At the r2SCAN+D4 level, CsHg<sub>2</sub>GaSe<sub>4</sub> (I222, no. 23) shows an electron band mass of 0.27 m_e.

According to PBEsol on HSE06 bands + SOC, Zn<sub>2</sub>SeTe (P-4m2, no. 115) (+0.5% uniaxial strain parallel to [001]) has an electron mobility averaged over all directions at 300 K of 805.3 cm²/Vs, a μ<sub>e</sub> along the stress axis at 300 K of 855.0 cm²/Vs, an average electron mobility perpendicular to the stress at 300 K of 780.5 cm²/Vs, a hole mobility μ<sub>h</sub> at 300 K (averaged over directions) of 144.5 cm²/Vs, a longitudinal hole mobility μ<sub>h</sub> (along the stress, T = 300 K) of 97.59 cm²/Vs and a μ<sub>p</sub> (⊥ stress, avg., 300 K) of 167.9 cm²/Vs.